DFT results

With DFT (PBEsol), we obtain for spinel NiCo₂S₄ (+1.6% uniaxial strain along [110]) an atomic volume of 13.9 Å3/atom. With SCAN, we obtain for Nb₂S₅ in Pbam, #55 (remark: doubtful) a reciprocal of the direction-averaged inverse hole effective mass of 0.630 m0. Calculations on Li2SbNbO6 in R-3 (+2% uniaxial strain along [11-20], other dimensions held) with DFT (PBEsol) (remark: doubtful) yield a reciprocal of the direction-averaged inverse hole effective mass of 2.086 m0. With PBE0, we obtain for ordered ScGa₀.₅Al₀.₅O₃ in P-6m2, #187 a calculated electronic band gap of 5.79 eV. With DFT (PBEsol), we obtain for Co₂Ni₃Si₁₀ in Immm, #71 a DOS within ~0.4 eV of EF of 0.168 states/eV per atom. With PET-MAD-S 1.6+D3(BJ) (machine-learned potential), we obtain for ScSbI6 in R3 a lowest zone-center optical phonon frequency (negative if imaginary) of 41.20 cm^-1. Calculations on ordered InAs₀.₇₅P₀.₂₅ in P-43m, #215 with GFN1-xTB (tight binding) yield an atomic volume of 27.7 Å3/atom. Calculations on Na₆NP in P-6m2, #187 with DFT (PBE) yield an atomic volume of 20.5 Å3/atom.